Simulation summary

Task: estimate the r2SCAN result for KAgGa2S4 in I-42m.
Answer: cell volume per atom 23.8 Å3/atom

Measurements on TiS2 (P-3m1) find a band gap of 0.3 eV (CdI2 type, single crystal).
Task: estimate the HSE06+D3(BJ) result for 1T-TiS2 in P-3m1.
Answer: theoretical band gap 0.39 eV

Q: What does r2SCAN+D3(BJ)-ATM give for tetragonal Y₂LaO₄I in P4/mmm, No. 123?
A: The theoretical Eg^dir is 2.441 eV.

Q: What does GW (G0W0@HSE06) give for rhombohedral Sn₂Fe₃Nb₂ in R3m, No. 160?
A: The theoretical band gap is 0.57 eV.

Q: What does PBEsol give for tetragonal In₃AuP₂Se₂ in P4̄m2, No. 115?
A: The ΔEf is -0.22 eV atom⁻¹.

Q: What does LDA give for Ti5WSb2 in P-4m2?
A: The ΔEf is -0.37 eV atom⁻¹.

Task: estimate the r2SCAN result for Cu2MgGeSe4 in I-4 (remark: without LO-TO splitting).
Answer: highest Γ-point phonon frequency 293 cm⁻¹

Q: What does PBEsol give for tetragonal ordered Ta₀.₅Nb₀.₅Ni in P4/mmm, No. 123?
A: The cell volume per atom is 13.8 Å3/atom.